Simulation summary

crystal; space group; system; method; remark; result
RuMoNb2Ta2N6; P-6, #174; -; DFT (r2SCAN); -; average DOS within approximately ±0.4 eV of the Fermi level 0.558 states/eV per atom
Ti2WC2Si; P63mc; -; LAK; -; average DOS within approximately ±0.4 eV of the Fermi level 0.308 states/eV per atom
Al8Mn4Zr; I4/mmm, #139; -; BLYP; -; average DOS within approximately ±0.4 eV of the Fermi level 0.750 states/eV per atom
Mo2W2SeTe7; Pm, #6; under biaxial strain of -1% in the (001) plane; PBE+D3(BJ); -; "average DOS within approximately ±0.4 eV of the Fermi level 0.309 states/eV per atom; E_strain 1.971 meV atom⁻¹; mean in-plane normal stress in the tension-positive convention -1.435 GPa"
Al2V3Ti3C4; P3m1, #156; -; DFT (PBE); -; average DOS within approximately ±0.4 eV of the Fermi level 0.445 states/eV per atom
ZrTi2MoSi8; C222; -3.6% uniaxial strain along [001]; DFT (PBE); -; "average DOS within approximately ±0.4 eV of the Fermi level 0.362 states/eV per atom; E_strain 20.43 meV atom⁻¹; uniaxial stress (tension positive) -12.25 GPa"
Sn3Si5C4Ge4; Pm, #6; -; DFT (PBE); -; average DOS within approximately ±0.4 eV of the Fermi level 0.289 states/eV per atom
Ta2RbO5; Pmmn, #59; constrained to the RbV2O5 lattice; DFT (r2SCAN); -; average DOS within approximately ±0.4 eV of the Fermi level 0.193 states/eV per atom
Hf3Si4Ge7; Cm, #8; -; DFT (PBE); -; average DOS within approximately ±0.4 eV of the Fermi level 0.398 states/eV per atom
W2GeSi3; Imma, #74; at 3 GPa; DFT (PBEsol); -; average DOS within approximately ±0.4 eV of the Fermi level 0.167 states/eV per atom
In6Ag4Rb; P-6m2, #187; -; DFT (PBEsol); -; average DOS within approximately ±0.4 eV of the Fermi level 0.320 states/eV per atom
WTa3C2; P3m1, #156; -; DFT (PBEsol); -; average DOS within approximately ±0.4 eV of the Fermi level 0.311 states/eV per atom
IrPt3Si4; Cm, #8; -; DFT (PBEsol); -; average DOS within approximately ±0.4 eV of the Fermi level 0.222 states/eV per atom
LaTiTaNbO8; P2; -; DFT (PBEsol); -; "average DOS within approximately ±0.4 eV of the Fermi level 0.362 states/eV per atom; spin polarisation in the vicinity of the Fermi level 62.27 %; maximum spin magnetic moment on a single atom 0.627 Bohr magnetons"
Ta10Ge3Si3; Fmm2, #42; +3% strain along [001], no Poisson relaxation; DFT (PBE); -; "average DOS within approximately ±0.4 eV of the Fermi level 0.515 states/eV per atom; E_strain 16.01 meV atom⁻¹; uniaxial stress (tension positive) 10.14 GPa"
Sb; P6/mmm; at 1 GPa; DFT (PBE); -; average DOS within approximately ±0.4 eV of the Fermi level 0.579 states/eV per atom
Ti4GeSi7; C2, #5; +2% [001] uniaxial strain; DFT (r2SCAN); doubtful: the average over energy may be far from the value at the Fermi level itself, and can even change the other way; average DOS within approximately ±0.4 eV of the Fermi level 0.334 states/eV per atom
NbWS2Se2; Pm; -0.75% uniaxial strain along [010]; DFT (LDA); -; average DOS within approximately ±0.4 eV of the Fermi level 0.387 states/eV per atom
V2LiO4; Fd-3m, #227; Fd-3m input geometry; DFT (PBE); -; "average DOS within approximately ±0.4 eV of the Fermi level 0.633 states/eV per atom; spin polarisation in the vicinity of the Fermi level 75.30 %; maximum spin magnetic moment on a single atom 1.318 Bohr magnetons; structural energy difference relative to the P21/m form -48.72 meV atom⁻¹"
Ru2MoTiSi2; Pmc2_1, #26; -; DFT (r2SCAN); -; average DOS within approximately ±0.4 eV of the Fermi level 0.653 states/eV per atom
MoW3S4Te4; Pm, #6; +2% [010] uniaxial strain; r2SCAN+rVV10; -; average DOS within approximately ±0.4 eV of the Fermi level 0.271 states/eV per atom
TaVO4; Cmmm; -; DFT (PBEsol); "not the ground state; doubtful"; average DOS within approximately ±0.4 eV of the Fermi level 0.633 states/eV per atom
PdCo5; P-3m1, #164; -; DFT (PBE); -; "average DOS within approximately ±0.4 eV of the Fermi level 0.936 states/eV per atom; spin polarisation in the vicinity of the Fermi level -56.44 %; maximum spin magnetic moment on a single atom 1.770 Bohr magnetons"
SbBr4; Cmmm; -; r2SCAN+rVV10; doubtful; average DOS within approximately ±0.4 eV of the Fermi level 0.208 states/eV per atom